Computed values

Compound, Space group, System, Theory, Remark, Result
B20 RuGe, P213, "(001) surface, 4.8 Å film", GGA-PBEsol, -, mean NN distance 2.391 Å; slab thickness d between the centres of the outermost atoms 3.077 Å; shortest interatomic distance 2.390 Å
La₂AgCuSb₄, "P-4m2, tetragonal", "neutral v(Sb) center (site 2 of 3), relative to the pure elements, supercell of 32 atoms", GGA-PBE, -, ΔEf 1.2 eV
MoSeTe, "P3m1, trigonal", "two-dimensional (2D) nanosheet, number of layers: 1", HSE06@PBE, doubtful, IP 5.6 eV
(1 1 0) Ni₃Cd₂Sn₂ surface, "C2/m, monoclinic", thickness t = 7.7 Å, PET-OMat-S (machine-learned potential), -, E_surf 1.0 J/m2